{"compound": "NiIr3", "space_group": "No. 44", "method": "DFT-r2SCAN", "compression modulus [GPa]": 323}
{"compound": "La2Rh3GaSi4", "space_group": "No. 115", "method": "DFT-r2SCAN", "absorptive part of the interband relative permittivity at 0.5 eV": 65, "absorptive part of the interband relative permittivity at 0.75 eV": 37, "absorptive part of the interband relative permittivity at 1 eV": 30, "absorptive part of the interband relative permittivity at 1.25 eV": 27, "absorptive part of the interband relative permittivity at 1.5 eV": 19, "absorptive part of the interband relative permittivity at 2 eV": 14}
{"compound": "ZrPd2Cd", "space_group": "No. 225", "method": "DFT-r2SCAN", "absorptive part of the interband relative permittivity at 3 eV": 14, "absorptive part of the interband relative permittivity at 5 eV": 11}
{"compound": "MgMnNi4", "space_group": "No. 216", "method": "DFT-r2SCAN", "Fermi-level DOS projected onto Mn 3d orbitals (per eV per Mn atom)": 0.29, "Fermi-level DOS projected onto Ni 3d orbitals (per eV per Ni atom)": 0.82}